DFT results

When Cs3WO3N (P213) is calculated with r2SCAN meta-GGA, the net magnetization is 0.0 μB/atom.
When As₂Te₂S (R3̄m, #166) is calculated with r2SCAN+D4, the net magnetization is 0.0 μB/atom.
We ran r2SCAN meta-GGA on Y₇ScO₁₂ (C2/c, #15) and found that its net magnetization is 0.0 μB/atom.
We ran r2SCAN meta-GGA on Ti₄ReN₂ (I4/mmm, #139) and found that its net magnetization is 0.0 μB/atom.
We ran r2SCAN+rVV10 on 1T-HfS2 (P-3m1) and found that its net magnetization is 0.0 μB/atom.
We ran r2SCAN meta-GGA on Nb2MoSe (P42/nbc) and found that its net magnetization is 0.0 μB/atom.
When Os4GaSi3 (P4/mmm) is calculated with GGA-PBEsol, the net magnetization is 0.0 μB/atom.
When PbS2 (P-3m1) is calculated with vdW-DF-cx, the net magnetization is 0.0 μB/atom.
We ran r2SCAN meta-GGA on potassium dithionate (P321, #150) and found that its net magnetization is 0.0 μB/atom.
We ran GGA-PBEsol on ordered FeGe₀.₂₅Si₀.₇₅ (Im3̄m, #229) and found that its net magnetization is 0.0 μB/atom.
When Mg₆Be₂₄Se₂₅S₅ (Pm, #6) is calculated with r2SCAN+rVV10, the net magnetization is 0.0 μB/atom.
When PtWO₄ (Cmmm, #65) is calculated with r2SCAN+U, the net magnetization is 0.0 μB/atom.